Calculated properties

- V6GeSb (Pm-3), neutral N interstitial, 32-atom cell: r2SCAN maximum change in position of a host atom 0.288 Å
- cubic perovskite SrSiO3, Ni-for-Si substitution (Ni_Si), 1 in 8: r2SCAN substitutional energy 6.22 eV
- tetragonal Cd4Pt (I4/m): HSE06 N(E) within ~0.4 eV of EF 0.219 states/eV per atom
- Ti3Ni3Ge2Si (P-62m), neutral Si-on-Ge antisite, 27-atom cell, from the pure elements: HSE06 (remark: doubtful: it includes the strain energy of another functional's geometry) formation energy -0.42 eV
- (100) orthorhombic Al2GaPSb2 surface (Imm2), 6.3 Å film: N12-SX E_vac − E_VBM 5.37 eV
- tetragonal VLaO4 (I41/amd), K-for-La substitution (K_La), 1 in 6: PBEsol (remark: doubtful) net spin magnetization integrated over the cell 0.154 μ_B, highest spin magnetic moment among all atomic sites 0.011 μ_B
- Ga2InTe3, 2D slab: HSE03 electron affinity χ 3.33 eV
- (10-10) trigonal Zn2Au2LaMg surface (P-3m1), 11.6 Å film: AM05 work function φ 3.77 eV